Relaxed structures from a DFT study of Re (P63/mmc); in shear on (0001) along [2-1-10]

They can include metastable forms, forms that only their symmetry keeps from distorting, and reference structures, such as a clean host or a free molecule. Many lattices were held, and may come from another functional.

The crystal (Re), relaxed in r2SCAN with its shear strain held at 1.4% and its other strains free:
{"group": "C2/c", "cell": {"a": 2.756, "b": 4.775, "c": 4.463, "beta": 90.8}, "sites": [["Re", "4e", 0, 0.3333, 0.25]]}

The crystal (Re), relaxed in r2SCAN with its shear strain held at 3.5% and its other strains free:
{"group": "C2/c", "cell": {"a": 2.756, "b": 4.776, "c": 4.467, "beta": 92.0}, "sites": [["Re", "4e", 0, 0.3334, 0.25]]}

The crystal (Re), relaxed in r2SCAN with its shear strain held at 7% and its other strains free:
{"group": "C2/c", "cell": {"a": 2.751, "b": 4.783, "c": 4.484, "beta": 93.99}, "sites": [["Re", "4e", 0, 0.3341, 0.75]]}

The crystal (Re), relaxed in r2SCAN with its shear strain held at 10.5% and its other strains free:
{"group": "C2/c", "cell": {"a": 2.742, "b": 4.801, "c": 4.507, "beta": 95.97}, "sites": [["Re", "4e", 0, 0.3358, 0.75]]}

The crystal (Re), relaxed in r2SCAN with its shear strain held at 14% and its other strains free:
{"group": "C2/c", "cell": {"a": 2.729, "b": 4.855, "c": 4.513, "beta": 97.96}, "sites": [["Re", "4e", 0, 0.3407, 0.25]]}

The crystal (Re), relaxed in r2SCAN with its shear strain held at 12.25% and its other strains free:
{"group": "C2/c", "cell": {"a": 2.736, "b": 4.823, "c": 4.512, "beta": 96.96}, "sites": [["Re", "4e", 0, 0.3378, 0.75]]}

The crystal (Re), relaxed in r2SCAN with its shear strain held at 17.5% and its other strains free:
{"group": "C2/c", "cell": {"a": 2.71, "b": 4.908, "c": 4.537, "beta": 99.91}, "sites": [["Re", "4e", 0, 0.3454, 0.75]]}

The crystal (Re), relaxed in r2SCAN with its shear strain held at 13.02% and its other strains free:
{"group": "C2/c", "cell": {"a": 2.733, "b": 4.837, "c": 4.512, "beta": 97.4}, "sites": [["Re", "4e", 0, 0.3389, 0.75]]}

The crystal (Re), relaxed in PBEsol with its shear strain held at 1.4% and its other strains free:
{"group": "C2/c", "cell": {"a": 2.756, "b": 4.774, "c": 4.454, "beta": 90.8}, "sites": [["Re", "4e", 0, 0.3334, 0.25]]}

The crystal (Re), relaxed in PBEsol with its shear strain held at 3.5% and its other strains free:
{"group": "C2/c", "cell": {"a": 2.756, "b": 4.776, "c": 4.458, "beta": 92.0}, "sites": [["Re", "4e", 0, 0.3335, 0.75]]}

The crystal (Re), relaxed in PBEsol with its shear strain held at 7% and its other strains free:
{"group": "C2/c", "cell": {"a": 2.751, "b": 4.782, "c": 4.475, "beta": 93.99}, "sites": [["Re", "4e", 0, 0.3343, 0.25]]}

The crystal (Re), relaxed in PBEsol with its shear strain held at 10.5% and its other strains free:
{"group": "C2/c", "cell": {"a": 2.743, "b": 4.8, "c": 4.498, "beta": 95.97}, "sites": [["Re", "4e", 0, 0.3362, 0.75]]}

The crystal (Re), relaxed in PBEsol with its shear strain held at 12.25% and its other strains free:
{"group": "C2/c", "cell": {"a": 2.738, "b": 4.818, "c": 4.505, "beta": 96.95}, "sites": [["Re", "4e", 0, 0.3381, 0.25]]}

The crystal (Re), relaxed in PBEsol with its shear strain held at 17.5% and its other strains free:
{"group": "C2/c", "cell": {"a": 2.715, "b": 4.891, "c": 4.535, "beta": 99.89}, "sites": [["Re", "4e", 0, 0.3457, 0.75]]}

The crystal (Re), relaxed in PBEsol with its shear strain held at 15.75% and its other strains free:
{"group": "C2/c", "cell": {"a": 2.724, "b": 4.867, "c": 4.52, "beta": 98.93}, "sites": [["Re", "4e", 0, 0.343, 0.75]]}

The crystal (Re), relaxed in PBEsol with its shear strain held at 14% and its other strains free:
{"group": "C2/c", "cell": {"a": 2.731, "b": 4.844, "c": 4.51, "beta": 97.94}, "sites": [["Re", "4e", 0, 0.3405, 0.25]]}

The crystal (Re), relaxed in RPBE with its shear strain held at 1.4% and its other strains free:
{"group": "C2/c", "cell": {"a": 2.783, "b": 4.821, "c": 4.5, "beta": 90.8}, "sites": [["Re", "4e", 0, 0.3333, 0.25]]}

The crystal (Re), relaxed in RPBE with its shear strain held at 3.5% and its other strains free:
{"group": "C2/c", "cell": {"a": 2.782, "b": 4.822, "c": 4.504, "beta": 92.0}, "sites": [["Re", "4e", 0, 0.3335, 0.25]]}

The crystal (Re), relaxed in RPBE with its shear strain held at 7% and its other strains free:
{"group": "C2/c", "cell": {"a": 2.778, "b": 4.828, "c": 4.522, "beta": 93.99}, "sites": [["Re", "4e", 0, 0.3341, 0.75]]}

The crystal (Re), relaxed in RPBE with its shear strain held at 10.5% and its other strains free:
{"group": "C2/c", "cell": {"a": 2.769, "b": 4.847, "c": 4.544, "beta": 95.97}, "sites": [["Re", "4e", 0, 0.336, 0.75]]}

The crystal (Re), relaxed in RPBE with its shear strain held at 12.25% and its other strains free:
{"group": "C2/c", "cell": {"a": 2.764, "b": 4.867, "c": 4.55, "beta": 96.96}, "sites": [["Re", "4e", 0, 0.3378, 0.25]]}

The crystal (Re), relaxed in RPBE with its shear strain held at 17.5% and its other strains free:
{"group": "C2/c", "cell": {"a": 2.741, "b": 4.945, "c": 4.577, "beta": 99.91}, "sites": [["Re", "4e", 0, 0.3453, 0.75]]}

The crystal (Re), relaxed in RPBE with its shear strain held at 15.75% and its other strains free:
{"group": "C2/c", "cell": {"a": 2.751, "b": 4.918, "c": 4.564, "beta": 98.93}, "sites": [["Re", "4e", 0, 0.3426, 0.75]]}

The crystal (Re), relaxed in RPBE with its shear strain held at 14% and its other strains free:
{"group": "C2/c", "cell": {"a": 2.758, "b": 4.895, "c": 4.553, "beta": 97.95}, "sites": [["Re", "4e", 0, 0.3403, 0.25]]}
